First-principles data

According to HSE03, Cu3AlNi2O6 [No. 12] (remark: doubtful: this method may have relaxed the cell to another structure than the given one) has a computed band gap of 0.48 eV.
According to OFR2, Ti3Cu [No. 223] has a computed band gap of 0.00 eV.
At the hybrid DFT (HSE06) level, yttrium monocarbide (YC) [No. 166] shows a computed band gap of 0.00 eV.
At the hybrid DFT (HSE06) level, BaSrCa3O5 [No. 8] shows a computed band gap of 4.55 eV.